First-principles data

crystal  case  method  remark  ²⁷Al isotropic hyperfine coupling constant [MHz]  b(²⁷Al) = (A∥ − A_iso)/2 [MHz]
AlN  W dopant on an Al site, charge +1, spin 1, about C3v symmetry, nucleus: Al with 4 N at 1.89 to 1.91 Å, 3.26 Å from the atom with the most spin, mean of 3 alike  r2SCAN on HSE06 geometries  the isotropic part lacks core polarization  10.2  0.99